Compound	Symmetry	System	Method	Surface energy σ [J m⁻²]
ordered BeSn$_{0.5}$Ge$_{0.5}$P$_2$	I$\bar{4}$, No. 82	(116)-oriented surface	DFT (r2SCAN)	1.13
As3 S1 Sc4	Pm$\bar{3}$m, No. 221	(100)-oriented surface	DFT (r2SCAN)	0.71
ordered CuGa$_{0.5}$Al$_{0.5}$SeS	C2, No. 5	(110)-oriented surface	DFT (r2SCAN)	0.49
Lu3 O7 Ta1	C222$_1$, No. 20	(011)-oriented surface	DFT (r2SCAN)	1.01
Li3Ni4Ge2	P-3m1	(0001) surface	DFT (r2SCAN)	0.72
Ni1 Se7 Ta2	C2/m, No. 12	(100)-oriented surface, NSP calculation	r²SCAN+rVV10	0.20
B2 CoAl	Pm-3m	(110) surface	r²SCAN+rVV10	2.64
Ho2FeAl3	R-3m	(12-32) surface	r²SCAN+rVV10	1.73
Y2GaTe	R-3m	(10-14) surface	DFT (r2SCAN)	0.73
Be1 Hg4 S5	I$\bar{4}$, No. 82	(100)-oriented surface	r²SCAN+rVV10	0.41
SmCuSb2	P4/nmm	(103) surface	DFT-PBEsol	0.90
Co2 Fe5	R$\bar{3}$m, No. 166	(21$\bar{3}$7)-oriented surface	r²SCAN+rVV10	3.19